compound & space group & case & theory & density of states within about 0.2 eV of the Fermi level [states/eV per atom] & spin polarisation near the Fermi level [%] & largest spin moment on one atom [μB] & energy relative to the unstrained cell [meV/atom] & uniaxial stress, positive in tension [GPa] \\
\hline
orthorhombic MnFe$_3$Co$_3$ & #42 & +2.4% [010] uniaxial strain, lateral dimensions fixed & DFT (r2SCAN) & 0.556 & -46.98 & 3.447 & 5.937 & 6.556 \\